Calculated properties

Calculations on MnIr3Al2 [P-3m1] (at 15 GPa) with vdW-DF-C09 yield an electronic DOS in a window of about ±0.2 eV centered on the Fermi energy of 0.331 states/eV per atom, a spin polarization near the Fermi level of 96.06 % and a maximum local spin moment of 3.356 μ_B.

Calculations on Ta₂N [P3̄1m] (-1.2% uniaxial strain along [1-100]) with rev-vdW-DF2 yield an electronic DOS in a window of about ±0.2 eV centered on the Fermi energy of 0.352 states/eV per atom.

With SG4, we obtain for Cu₆Ge [R3̄m] an electronic DOS in a window of about ±0.2 eV centered on the Fermi energy of 0.287 states/eV per atom.

Calculations on Al₅NiPtRu₃ [P4mm] with DFT-HSE06 yield an electronic DOS in a window of about ±0.2 eV centered on the Fermi energy of 0.221 states/eV per atom.

With LAK, we obtain for HfFe2Sn3 [Cmmm] an electronic DOS in a window of about ±0.2 eV centered on the Fermi energy of 0.692 states/eV per atom.

Calculations on NiCu5 [Cmmm] (at 10 GPa) with DFT-PBEsol yield an electronic DOS in a window of about ±0.2 eV centered on the Fermi energy of 0.370 states/eV per atom.

Calculations on Ag₂CaLi₂As₂ [R3̄m] (+1.5% uniaxial strain along [0001]) with LAK yield an electronic DOS in a window of about ±0.2 eV centered on the Fermi energy of 0.057 states/eV per atom.

With r2SCAN+SOC, we obtain for Al₃Zn₅La₂ [P4̄m2] (at 1.5 GPa) (remark: doubtful) an electronic DOS in a window of about ±0.2 eV centered on the Fermi energy of 0.364 states/eV per atom.